First-principles data

* rhombohedral Sc8Ge3PS4 in R-3m: r2SCAN meta-GGA average Bader charge of Sc 1.65 e, average Bader charge of Ge -1.81 e, average Bader charge of P -1.82 e, average Bader charge of S -1.49 e
* tetragonal LiBa2N (lithium barium nitride) in P42/nmc: r2SCAN+rVV10 crystal density 3.79 g/cm³
* BaLuIO6 in P312: r2SCAN meta-GGA VB1–VB2 splitting 0.12 eV
* monoclinic MgSc2I6 (magnesium scandium iodide) in C2/m: r2SCAN+rVV10 electric field gradient Vzz at Mg 0.31 ×10²¹ V/m², ηQ(Mg) 0.34, magnitude of e²qQ/h at the Mg site 1.49 MHz, maximum magnesium nuclear quadrupole resonance (NQR) frequency 0.438 MHz, electric field gradient Vzz at Sc 1.18 ×10²¹ V/m², ηQ(Sc) 0.88
* Ag2AuSiS4 in I-42m: r2SCAN meta-GGA n(Ag 4d) per atom summed over filled states 9.8, Ag 4d-band center vs. EF (occupied states) -3.39 eV, n(Au 5d) per atom summed over filled states 9.6, Au 5d-band center vs. EF (occupied states) -3.46 eV, n(Si 3p) per atom summed over filled states 2.2, n(S 3p) per atom summed over filled states 4.7
* tetragonal YPt2ZnGa intermetallic in I-4m2: r2SCAN meta-GGA modulus of rigidity (G) 28.8 GPa, Young modulus 80.6 GPa, transverse contraction ratio 0.40, crystal density 11.2 g/cm³, bulk modulus B 128 GPa, universal elastic anisotropy index 0.78
* monoclinic LiCa2AcSe4 (lithium calcium actinium selenide) in P2/m: r2SCAN+rVV10 nearest-neighbour bond length d(Ca–Se) 2.91 Å, nearest-neighbour bond length d(Li–Se) 2.95 Å, nearest-neighbour bond length d(Ac–Se) 3.03 Å
* orthorhombic K2PdI2Br2 in Pmm2: r2SCAN+rVV10 magnitude of e²qQ/h at the Br site 230 MHz, maximum bromine nuclear quadrupole resonance (NQR) frequency 115 MHz
* cubic Mn2PtZn intermetallic in F-43m: r2SCAN meta-GGA intraband plasma frequency 5.84 eV, rms Fermi velocity ⟨v_F²⟩^(1/2) 5.70 ×10⁵ m/s, electrical resistivity times electron MFP 8.73 ×10⁻¹⁶ Ω m², spin polarization of the current -8 %
* Sr16Mn8O29 in P1: r2SCAN+U ΔHf -2.77 eV/atom
* TiNbIrPt in Pmmm: r2SCAN meta-GGA reflectance at a wavelength of 450 nm 57 %, reflectance at a wavelength of 550 nm 59 %, reflectance at a wavelength of 633 nm 56 %, reflectance at a wavelength of 650 nm 56 %
* tetragonal Mg2PtCu intermetallic in I-4m2: r2SCAN meta-GGA width of the hyperbolic frequency range 0.00 eV, average imaginary part of the interband relative permittivity (800–2500 nm) 17
* monoclinic Cs2AgCo3F12 (cesium silver cobalt fluoride) in C2/m: r2SCAN+U net spin moment 0.22 Bohr magnetons per atom
* orthorhombic SrCaCu intermetallic in Cmcm: r2SCAN meta-GGA n(Cu 3d) per atom summed over filled states 9.9, Cu 3d-band center vs. EF (occupied states) -2.98 eV
* rhombohedral TlAg2ScF6 (thallium silver scandium fluoride) in R-3: r2SCAN meta-GGA effective hole mass parallel to the ab plane 37 m_0
* tetragonal LaMgB12 (lanthanum magnesium boride) in P4/mmm: r2SCAN meta-GGA unscreened Drude plasma energy 3.58 eV, smallest principal Drude plasma energy ħω_p 3.18 eV, lowest plasmon frequency 17.70 eV, solar absorptance at zero transmittance 65 %, visible transmittance T_vis at a film thickness of 10 nm 65 %, width of the hyperbolic frequency range 0.00 eV
* C13H22B2N2Zn in P-1: r2SCAN+rVV10 stiffness matrix element C44 2.0 GPa, stiffness matrix element C55 6.2 GPa, stiffness matrix element C66 5.1 GPa, stiffness matrix element C14 0.1 GPa, stiffness matrix element C15 -0.1 GPa, stiffness matrix element C16 -0.3 GPa
* monoclinic RbYBe2F8 (rubidium yttrium beryllium fluoride) in C2/m: r2SCAN meta-GGA nearest-neighbour bond length d(Be–F) 1.48 Å, nearest-neighbour bond length d(Y–F) 2.17 Å, nearest-neighbour bond length d(Rb–F) 2.88 Å
* orthorhombic Ca3SbP in Pmma: r2SCAN+rVV10 electric field gradient Vzz at Sb 9.05 ×10²¹ V/m², ηQ(Sb) 0.92, magnitude of e²qQ/h at the Sb site 119 MHz, maximum antimony nuclear quadrupole resonance (NQR) frequency 31.8 MHz, electric field gradient Vzz at P -3.70 ×10²¹ V/m², ηQ(P) 0.76
* orthorhombic Mn3Co2RhAs3 (manganese cobalt rhodium arsenide) in Amm2: r2SCAN meta-GGA n(Mn 3d) per atom summed over filled states 5.6, Mn 3d-band center vs. EF (occupied states) -3.26 eV, n(Co 3d) per atom summed over filled states 8.0, Co 3d-band center vs. EF (occupied states) -1.88 eV, n(Rh 4d) per atom summed over filled states 8.4, Rh 4d-band center vs. EF (occupied states) -3.04 eV
* rhombohedral RbMnBr2Cl in R-3m: r2SCAN+U+rVV10 mean Rb Bader volume 29.2 Å^3, mean Mn Bader volume 11.6 Å^3, mean Br Bader volume 36.0 Å^3, mean Cl Bader volume 31.6 Å^3
* PrCuGe2 in Cmcm: r2SCAN meta-GGA reflectance at a wavelength of 450 nm 52 %, reflectance at a wavelength of 550 nm 57 %, reflectance at a wavelength of 633 nm 59 %, reflectance at a wavelength of 650 nm 60 %
* tetragonal Nb5Mo4Co intermetallic in P4/mmm: r2SCAN meta-GGA average Bader charge of Nb 0.63 e, average Bader charge of Mo -0.58 e, average Bader charge of Co -0.84 e
* monoclinic Tl3CeSc2S6 (thallium cerium scandium sulfide) in C2/m: r2SCAN+rVV10 n(Tl 6s) per atom summed over filled states 1.9, mean energy of the filled thallium 6s states measured from the valence band edge -5.59 eV, n(Tl 6p) per atom summed over filled states 0.9, n(Ce 5d) per atom summed over filled states 1.8, n(Ce 4f) per atom summed over filled states 1.2, mean energy of the filled cerium 4f states measured from the valence band edge -0.33 eV